DFT results

We ran DFT (r2SCAN) on the point defect $\mathrm{In_{Al}}$ (site 1 of 3) in tetragonal Al$_{5}$NiPd$_{4}$ [P4/mmm] (1 in 20) and found that its unit-cell parameter a is 3.009 Å, its lattice parameter c is 15.35 Å, its average distance from the impurity site to the 8 nearest atoms is 2.746 Å and its volumetric strain based on volume per atom is 1.261 %.

When the point defect $\mathrm{Gd_{Ba}}$ in rhombohedral TaBiBa$_{2}$O$_{6}$ [R-3] (1 in 8) is calculated with DFT-PBEsol, the unit-cell parameter a is 6.097 Å, the lattice parameter c is 14.42 Å, the average distance from the impurity site to the 3 nearest atoms is 2.315 Å and the volumetric strain based on volume per atom is -0.319 %.

When the point defect $\mathrm{Si_{Al}}$ (site 2 of 5) in tetragonal Al$_{7}$AuLa$_{2}$ [P4mm] (1 in 28) is calculated with DFT (r2SCAN), the unit-cell parameter a is 4.367 Å, the lattice parameter c is 10.96 Å, the average distance from the impurity site to the 5 nearest atoms is 2.575 Å and the volumetric strain based on volume per atom is -0.499 %.

We ran DFT (r2SCAN) on Pb substituting for Ga in Ba3Ga2Ge2 [Immm] (1 in 10) and found that its unit-cell parameter a is 4.349 Å, its lattice constant b is 5.105 Å, its lattice parameter c is 19.95 Å, its average distance from the impurity site to the 3 nearest atoms is 2.801 Å and its volumetric strain based on volume per atom is 1.323 %.